## Sc2TcAg in P4/mmm
r²SCAN+rVV10 results
ρ: 6.78 g/cc
ΔE vs. competing phases: -2 meV/atom
atomization energy per atom: 4.86 eV atom⁻¹
DOS(E_F): 0.58 per eV per atom